## ZrSnSe3S in Pmn21
r2SCAN+rVV10 results
wavelength of the dip in reflectivity: 480 nm
reflectance at the dip: 26 %

## Al1 La1 Zn1 in Ima2
r²SCAN results
wavelength of the dip in reflectivity: 630 nm
reflectance at the dip: 57 %

## ScNb5C6 in C2/m
r²SCAN results
wavelength of the dip in reflectivity: 520 nm
reflectance at the dip: 32 %

## Cd1 Ir1 La1 in Cmcm
r²SCAN results
wavelength of the dip in reflectivity: 560 nm
reflectance at the dip: 52 %

## Ac1 Al3 Zn1 in I4mm
r²SCAN results
wavelength of the dip in reflectivity: 740 nm
reflectance at the dip: 57 %

## Ba3 Pd2 Sn7 in Cmmm
r²SCAN results
wavelength of the dip in reflectivity: 440 nm
reflectance at the dip: 49 %

## Cu1 Rh1 Sr2 in R3m
r2SCAN+rVV10 results
wavelength of the dip in reflectivity: 700 nm
reflectance at the dip: 44 %

## Al4 Ge2 Mo1 W2 in C2
r²SCAN results
wavelength of the dip in reflectivity: 490 nm
reflectance at the dip: 41 %